Crystal	Symmetry	System	Method	Remark	Result	experimental value
Hf0.5Zr0.5O2:La,Y (P21/c monoclinic), La on 6.25% and Y on 6.25% of cation sites, compensating vacancies on 3.12% of O sites	-	fully relaxed, single Hf14Zr14La2Y2O62 SQS	r2SCAN+rVV10	not checked against measurements	shortest edge of the pseudocubic cell 5.150 Å; middle edge of the pseudocubic cell 5.244 Å; longest edge of the pseudocubic cell 5.304 Å	-
amorphous 5:1:3 indium-gallium-zinc oxide	-	O atom (bonded to 1 Ga and 2 Zn at 1.82 to 2.00 Å), defect-free, melt-quenched sample 4	LAK on r2SCAN geometries	such values missed their lab check; a learned potential made the glass	quadrupole coupling C_Q of ¹⁷O 4.14 MHz	-
dissociation of adsorbed MoO2I into adsorbed MoOI and O on O-precovered Mo(110) (6.2 O atoms per nm²)	-	slab cell with a surface area of 1.12 nm²	harmonic transition-state theory on r2SCAN+rVV10//rev-vdW-DF2	the same calculation in rev-vdW-DF2 missed its lab check on clean surfaces' barriers; the layer rearranges into a higher form than its reference, and a lower one may exist	log10 of the forward rate constant in s⁻¹ (200 °C) 9.4; log10 of the forward rate constant in s⁻¹ (300 °C) 10.0; log10 of the forward rate constant in s⁻¹ (400 °C) 10.4; log10 of the backward rate constant in s⁻¹ (300 °C, per site at unit coverages) 2.9	-
0.25 ML O(hcp)/Ru(0001)-(2×2)	-	C atom (bonded to 2 H and 2 C; one of 2 alike) of intact adsorbed BuNH2, at a coverage of 0.99/nm²	r2SCAN ΔSCF on r2SCAN+rVV10 geometries	not checked against measurements	initial-state part of the C 1s shift (relative to C bonded to 2 H and 2 C in gaseous BuNH2, 1.52 and 1.52 Å from its heavy neighbours, after adding the adsorbate-free surface's work function) 0.97 eV	-
CoSi2 (cobalt disilicide)	Fm-3m, cubic	(331) surface, outer planes as cut: Si/Co/Si/Si at depths of 0.0/0.3/0.6/1.2 Å	optB88-vdW//rev-vdW-DF2	not checked against measurements	work function 5.07 eV	CoSi2 (Fm-3m): work function = 4.4 eV (approximate mid-value of reported values)
amorphous 1:1:2 indium-gallium-zinc oxide	-	36 Zn atoms, defect-free, melt-quenched sample 6	HSE06 on r2SCAN geometries	such values missed their lab check; a learned potential made the glass	mean size of the quadrupole coupling C_Q of ⁶⁷Zn (over all) 22.1 MHz; mean size of the quadrupole coupling C_Q of ⁶⁷Zn (over the 29 bonded to 4 O) 22.7 MHz; mean size of the quadrupole coupling C_Q of ⁶⁷Zn (over the 7 bonded to 5 O) 19.8 MHz	-
corundum (aluminium oxide)	-	C–O complex (C_Al–O_i), charge -3, C1 symmetry, atom: the defect's C, with 2 O and 1 Al as neighbours	r²SCAN	-	single-atom (Einstein) wavenumber (stiffest axis, with all other atoms held) 1364 cm-1; single-atom (Einstein) wavenumber (middle axis, with all other atoms held) 1267 cm-1; single-atom (Einstein) wavenumber (softest axis, with all other atoms held) 556 cm-1	-
HfSi (hafnium monosilicide)	Pnma, orthorhombic	Hf antisite on the Si site (Hf_Si)	r2SCAN + defect scattering theory	not checked against measurements; only the initial slope, as a whole at.% may add far less; spin-orbit coupling would change it	residual resistivity in the dilute limit (averaged over directions) 169 μΩ cm per at.%; residual resistivity in the dilute limit (along a) 167 μΩ cm per at.%; residual resistivity in the dilute limit (along b) 159 μΩ cm per at.%; residual resistivity in the dilute limit (along c) 181 μΩ cm per at.%	-